DFT results

Within r2SCAN meta-GGA, PaPuZr2N4 (P2/m) is found to have a magnetic moment of 0.0 μB per atom.